Computed values

The initial uptake of trimethylaluminium with no inhibitor on pair of bare Mo(110) and, as its reference, amorphous SiO₂ with 4.1 OH/nm² (precursor at 10 Pa) was studied in transition-state theory on r2SCAN+rVV10 (no better than guessing on published processes) (remark: this method missed its lab check on sticking probabilities; first steps on ideal surfaces, not a film's selectivity; one patch of a glass that a learned potential made; the slab has a lower form; this approach missed its lab check on selectivity; uptake on Mo(110) may be too high), where its log10 of the Mo(110)/SiO₂ uptake rate ratio at 150 °C equals 0.0, its log10 of the Mo(110)/SiO₂ uptake rate ratio at 250 °C equals 0.0 and its log10 of the Mo(110)/SiO₂ uptake rate ratio at 350 °C equals 0.0.